Computed values

Formula, Space group, Case, Functional, Remark, Result
SnS₂, -, "ultrathin sheet, parallel-stacked bilayer, S on top of Sn", PBE+D3(BJ), -, a 3.659 angstrom; average nearest-neighbor distance 2.579 angstrom; vertical distance between the top and bottom atoms 8.902 angstrom; centre-to-centre interlayer spacing 5.941 angstrom
Au₂Bi₂PNCl₂, "R3m, no. 160", 1/1 superlattice, rVV10, -, density of states N(E) averaged over approximately E_F ± 0.4 eV 0.370 states/eV per atom
Al₂O₃, "Cmc2₁, no. 36", -, GLLB-SC, doubtful, hole eff. mass (directional harmonic avg.) 4.354 m₀
rock-salt HfC, "Fm3̄m, no. 225", -, PET-OMat-S (machine-learned potential), -, average volume per atom 12.5 Å^3/atom
PtNiSi₂, "Pmn2₁, no. 31", -, DFT (r2SCAN), doubtful: it includes the strain energy of another functional's geometry, formation enthalpy -0.55 eV atom⁻¹
Bi₂SSe₂, -, "ultrathin sheet, bilayer, 180° twist, Se on top of Bi", r2SCAN+rVV10, -, EA 5.05 eV
FePtPdNi, "Pmmm, no. 47", -, DFT (PBE), -, density of states N(E) averaged over approximately E_F ± 0.4 eV 0.934 states/eV per atom; spin polarisation in the vicinity of the Fermi level -51.82 %; largest atomic spin magnetic moment 3.223 Bohr magnetons
VSnS₄, "P3̄m1, no. 164", -, DFT-LDA, -, density of states N(E) averaged over approximately E_F ± 0.4 eV 0.457 states/eV per atom; spin polarisation in the vicinity of the Fermi level 54.06 %; largest atomic spin magnetic moment 0.965 Bohr magnetons